formula; space group; system; method; remark; result
HfTaNb2Ni4Si8; I4mm; spins alternating (110) planes; HSEsol; -; "electronic density of states near the Fermi level (within about 0.4 eV) 0.334 states/eV per atom; maximum site-projected spin moment 0.093 Bohr magnetons"
titanium niobium carbide (Ti3NbC3); Cmcm; -; revTPSS; -; electronic density of states near the Fermi level (within about 0.4 eV) 0.378 states/eV per atom
Ba4Ir4Ga2SiGe; I4mm; on the lattice of Ca4Ir4Ga2SiGe; HISS+SOC; -; electronic density of states near the Fermi level (within about 0.4 eV) 0.434 states/eV per atom
intermetallic SrCa5Pt3Li3; Cm; at 0.5 GPa; TM; doubtful: the average over energy may be far from the value at the Fermi level itself, and can even change the other way; electronic density of states near the Fermi level (within about 0.4 eV) 0.547 states/eV per atom
Ge3Si2C; P3m1; -1% isotropic strain within the (10-10) plane; GGA-PBEsol; -; "electronic density of states near the Fermi level (within about 0.4 eV) 0.152 states/eV per atom; energy relative to the unstrained structure 2.355 meV/atom; avg. in-plane stress (+ = tension) -2.081 GPa"
intermetallic HgScAu; Cmcm; -; GGA-PBEsol; -; "electronic density of states near the Fermi level (within about 0.4 eV) 0.530 states/eV per atom; energy per atom referenced to the P-62m structure -31.34 meV/atom"
CaPd5AlGa; Cmmm; -; GGA-PBEsol; -; "electronic density of states near the Fermi level (within about 0.4 eV) 0.343 states/eV per atom; energy per atom referenced to the I4mm atomic arrangement 0.148 meV/atom"
tantalum tin selenide (TaSn3Se8); P3m1; -; DFT-LDA; doubtful: the average over energy may be far from the value at the Fermi level itself, and can even change the other way; electronic density of states near the Fermi level (within about 0.4 eV) 0.239 states/eV per atom